Within r2SCAN+rVV10//rev-vdW-DF2, MoCp2Cl2 adsorbed on Mo(110) (remark: the same calculation in rev-vdW-DF2 missed its lab check on binding energies; some starts fell apart, so it may be short-lived) is found to have a Gibbs free energy change on adsorption (harmonic) at 200 °C and 10 Pa of -2.42 eV, a Gibbs free energy change on adsorption (harmonic) at 300 °C and 10 Pa of -2.13 eV and a Gibbs free energy change on adsorption (harmonic) at 400 °C and 10 Pa of -1.85 eV.